Computed values

Calculations on Y2LaInO [P4/mmm] with PBEsol (remark: doubtful) yield a phonon resistivity ρph parallel to c at T = 300 K of 28.45 μΩ-cm. With PBEsol, we obtain for MgZrPd₂ [No. 123] a bulk elastic modulus of 113 GPa. With HSE06, we obtain for SrMg₂Bi₂ [No. 139] (+1% biaxial strain in the (001) plane) a volume of 31.5 Å³ per atom. With r2SCAN, we obtain for ScTaB₄ [No. 191] (on the lattice of ScVB4) a calculated VBM–CBM gap of 0.00 eV. Calculations on BaIn₂P₂ [No. 166] with PBEsol yield a bulk elastic modulus of 53 GPa. With PBEsol, we obtain for Rb₂CaZnF₆ [No. 225] a lowest ω_opt(Γ) (< 0 if imaginary) of 58.63 cm-1, a ⟨ε∞⟩ of 2.346, a mean long-wavelength refractive index of 1.532 and an optical anisotropy Δn (ne − no) of 0.000. With PET-MAD-S 1.6 (machine-learned potential), we obtain for ZrAu₃ [No. 194] a volume of 18.6 Å³ per atom. With r2SCAN, we obtain for NaAg₃ZrSe₄ [No. 215] an effective mass of electrons of 0.30 mₑ.